GaAs (F-43m), O on As's site at the As core of the Frank partial of vacancy type, Burgers vector 1/3⟨111⟩, line along ⟨110⟩, fault plane (111), lowest core structure found, one defect per 16.0 Å of line | r2SCAN meta-GGA (remark: this method missed its lab check in Si; the clean core has a lower form, which was corrected for; includes the potential of a charged line, which depends on the cell) | dislocation binding energy of the defect with charge +1, positive if attractive 1.80 eV | dislocation binding energy of the defect with charge -1, positive if attractive 1.95 eV
tantalum (No. 229), substitutional Ag on the Ta site at the 1/2⟨111⟩ screw dislocation, slip vector 1/2⟨111⟩, line sense along ⟨111⟩, one defect per 8.5 Å of dislocation length | DFT (PBEsol) (remark: the same calculation in r2SCAN missed its lab check; only the best place tried, as it's hardly bound or is repelled) | defect–dislocation binding energy, positive for attraction -0.01 eV
germanium (No. 227), In replacing Ge at the 90° Lomer dislocation, Burgers vector 1/2⟨110⟩, line along ⟨110⟩, glide plane (001), core structure: 5/7 ring, one defect per 16.1 Å of line | r2SCAN meta-GGA (remark: this method missed its lab check in Si; the clean dislocation would itself be charged; the crystal between the cell's cores is strongly sheared) | dislocation binding energy of the defect with charge -1, positive if attractive 1.16 eV
silicon carbide (No. 186), substitutional S on the C site at the Si core of the basal 90° Shockley partial dislocation, 4H polytype, Burgers vector 1/3⟨1-100⟩, line along ⟨11-20⟩, glide plane (0001), core structure: glide set, with the single-period reconstruction, one defect per 12.3 Å of line | HSE06 on r2SCAN geometries (remark: the same calculation in r2SCAN missed its lab check in Si) | E_b to the dislocation (E_b > 0 attractive), E_F − E_VBM = 0.76 eV 1.26 eV | E_b to the dislocation (E_b > 0 attractive), E_F − E_VBM = 2.61 eV 1.25 eV
gallium phosphide (No. 216), Ga-site In at the 90° P-core Shockley partial, Burgers vector 1/6⟨112⟩, line along ⟨110⟩, glide plane (111), core structure: glide set, with the double-period reconstruction, one defect per 15.4 Å of line | r2SCAN meta-GGA (remark: this method missed its lab check in Si; the core shifts or is rebuilt, so it depends on the defects' spacing; includes the potential of a charged line, which depends on the cell) | E_b to the dislocation (E_b > 0 attractive), E_F − E_VBM = 0.45 eV 0.35 eV | E_b to the dislocation (E_b > 0 attractive), E_F − E_VBM = 1.15 eV 1.17 eV
indium phosphide (No. 216), P vacancy sitting at the In core of the perfect 60° dislocation, Burgers vector 1/2⟨110⟩, line along ⟨110⟩, glide plane (111), core structure: glide set, with a 5/7 ring and a single period, one defect per 16.7 Å of line | r2SCAN meta-GGA (remark: this method missed its lab check in Si; includes the potential of a charged line, which depends on the cell) | E_b to the dislocation (E_b > 0 attractive), E_F − E_VBM = 0.22 eV 1.04 eV | E_b to the dislocation (E_b > 0 attractive), E_F − E_VBM = 0.89 eV 1.69 eV
silicon (No. 227), interstitial hydrogen atom at a 90° Shockley partial dislocation, Burgers vector 1/6⟨112⟩, line along ⟨110⟩, glide plane (111), core structure: glide set, with the single-period reconstruction, one defect per 15.4 Å of line | r2SCAN meta-GGA (remark: this method missed its lab check; the clean core has a lower form, which was corrected for) | binding energy to the dislocation (positive = attractive) for a mid-gap Fermi level, charge state 0 at the core and +1 in the bulk 0.71 eV | dislocation binding energy of the defect with charge +1, positive if attractive 0.47 eV | dislocation binding energy of the defect with charge 0, positive if attractive 0.93 eV | dislocation binding energy of the defect with charge -1, positive if attractive 0.98 eV